Calculated properties

Task: estimate the DD-PBE0 on HSE06 geometries result for a beryllium-for-aluminum substitution in wurtzite aluminium nitride (space group P6<sub>3</sub>mc, No. 186) (charge 0, spin 1/2, about C3v symmetry, nucleus: N with 3 Al at 1.88 to 1.89 Å, with the most spin).
Answer: isotropic ¹⁴N hyperfine coupling a 22.1 MHz, axial ¹⁴N hyperfine coupling b (A∥ = a + 2b) 35.4 MHz, quadrupole coupling eQVzz/h of ¹⁴N 5.68 MHz and net spin on the atom (in its Voronoi cell) 0.763 electrons